DFT results

TiN(111) where the next N layer is entirely O, one in three of which bears H, reaction O-H* + TiCl4 → O-TiCl3* + HCl (first ligand exchange), periodic surface cell, 0.93 nm²
functional: r2SCAN+rVV10
remark: a structure isn't fully relaxed
bond distance of the new Ti-O bond in the product state: 1.85 Å